DFT results

compound, symmetry, method, remark, ω_max(Γ) [cm⁻¹]
half-Heusler yttrium platinum bismuthide, -, PET-OMAD-S (machine-learned potential), without LO-TO splitting, 165
NbMo, Pm-3m, PET-OMAD-S (machine-learned potential), without LO-TO splitting, 246